DFT results

When ordered BaSe0.75S1.25 (P1, No. 1) is calculated with LDA (remark: doubtful), the ε(0) is 12.
We ran PBEsol on ordered Mg0.5Zn1.5Sn0.5Si0.5O4 (R3m, No. 160) and found that its ε(0) is 14.
When Cu2InAlO4 (P-3m1) is calculated with PBEsol (remark: doubtful), the ε(0) is 10.
When GeSi2N4 (Fd-3m) is calculated with PBEsol, the ε(0) is 12.
We ran PBEsol on ordered Na2MgSe1.5S0.5 (Fmm2, No. 42) and found that its ε(0) is 7.
We ran PBE on Mg3ZnSe4 (P-43m) and found that its ε(0) is 8.
When A-type Y2O3 (P-3m1) is calculated with PBEsol, the ε(0) is 20. As measured, Y2O3 (cubic, Ia-3) has a static permittivity of 15.
When BaS2 (C2/c, No. 15) is calculated with LDA, the ε(0) is 10.
When Cs3KTl4O4 (P1) is calculated with r2SCAN, the ε(0) is 10.
We ran PBE on InSc5N6 (C2/m, No. 12) and found that its ε(0) is 49.
We ran PBEsol on InF3 (R-3c, No. 167) and found that its ε(0) is 6.
We ran PBEsol on ferroelectric LiNbO3 (R3c) and found that its ε(0) is 38. As measured, LiNbO3 (R3c) has a static permittivity of 28 (single crystal, along polar axis).
We ran PBE on rhombohedral SnCdO3 (remark: doubtful) and found that its ε(0) is 13.
When AgCu3O2 (R-3m, No. 166) is calculated with PBEsol (remark: doubtful), the ε(0) is 11.
When PdNa2H4 (I4/mmm, No. 139) is calculated with PBEsol, the ε(0) is 7.
We ran PBEsol on ordered Cs0.5Rb0.5CuO2 (Amm2, No. 38) (remark: doubtful) and found that its ε(0) is 7.
When ordered Al0.25Ga0.75P (P-43m, No. 215) is calculated with PBEsol, the ε(0) is 12.
We ran PBEsol on ordered Mg0.5Zn0.5Al2S4 (F-43m, No. 216) and found that its ε(0) is 11.
When MgNa4Te2Br2 (I4/mmm, No. 139) is calculated with LDA (remark: doubtful), the ε(0) is 16.
When MoZrLi2O6 (R3, No. 146) is calculated with PBE, the ε(0) is 37.
We ran PBE on Zn5MgO6 (P31m, No. 157) (remark: doubtful) and found that its ε(0) is 10.
We ran PBE on ordered AlAs0.5Sb0.5 (Cm, No. 8) (remark: doubtful) and found that its ε(0) is 13.
We ran PBEsol on SrCl2 (P-62m, No. 189) and found that its ε(0) is 14. In the lab, SrCl2 (Fm-3m) shows a static permittivity of 9.2 (at 3.75 MHz).
When ordered Sn0.25Si0.25Ge0.5O2 (Imm2, No. 44) is calculated with PBEsol, the ε(0) is 15.